HSE06 hybrid DFT gives Ca2MnPaO6 [P2_1/c, no. 14] a theoretical E_g^dir of 3.62 eV and a theoretical band gap in the presence of spin-orbit coupling of 3.42 eV.

HSE06 hybrid DFT gives RbNaFe2Cl8 [C2/m] a theoretical E_g^dir of 3.70 eV.

HSE06 hybrid DFT gives Ra2Cu2NpSe5 [C2/m, no. 12] a theoretical E_g^dir of 1.47 eV.

HSE06 hybrid DFT gives CaTi2O4 [Pmmn, no. 59] a theoretical E_g^dir of 2.21 eV.

r²SCAN+rVV10 gives Cs3Ce2ScS6 [C2/m, no. 12] a theoretical E_g^dir of 0.49 eV.

HSE06 hybrid DFT gives CmH2Cl [P-3m1, no. 164] a theoretical E_g^dir of 3.03 eV and a theoretical band gap in the presence of spin-orbit coupling of 2.55 eV.

HSE06 hybrid DFT gives Cs2Co(CO3)2 [C2/m, no. 12] a theoretical E_g^dir of 4.57 eV.

HSE06 hybrid DFT predicts that C5H6ClN3O2 [P-1] has a theoretical E_g^dir of 3.19 eV and a theoretical band gap in the presence of spin-orbit coupling of 3.19 eV.

HSE06 hybrid DFT predicts that Fe2TiCl8 [C2/m, no. 12] has a theoretical E_g^dir of 1.79 eV.

HSE06 hybrid DFT predicts that Cu3Zn(OH)6Cl2 [P-3m1] has a theoretical E_g^dir of 4.02 eV.

r2SCAN meta-GGA gives Cs3KCu2F9 [P-3m1, no. 164] a theoretical E_g^dir of 0.55 eV.

HSE06 hybrid DFT gives RbNaNpCl5 [C2/c, no. 15] a theoretical E_g^dir of 3.70 eV.